## monoclinic PtSnS4 (P2/m), (100) plane strained biaxially by +1%, remaining dimensions unchanged
PBE0@PBE results
theoretical band gap: 1.90 eV

## orthorhombic AlCuSiO4 (I2_12_12_1), under an applied pressure of 3 GPa
WC results
theoretical band gap: 1.03 eV

## orthorhombic Ti3SrBa2O9 (Cmmm), -3.6% axial strain in the [010] direction
HSE03 results
theoretical band gap: 2.83 eV

## orthorhombic HfZrPb2O6 (Pmm2)
HSE06@PBE results
theoretical band gap: 3.24 eV

## orthorhombic NiCo2Fe (Cmmm), biaxial ε∥ = -1.5%, (001) plane
r2SCAN results
theoretical band gap: 0.00 eV

## CdAlInTe4 (I-4), at 1 GPa
PBE results
theoretical band gap: 1.14 eV

## Cd7S5Se2 (I-4m2)
HSE06 results
theoretical band gap: 1.93 eV

## orthorhombic GaCuAsBr (I2_12_12_1), -1.5% axial strain in the [100] direction
GLLB-SC results
theoretical band gap: 0.71 eV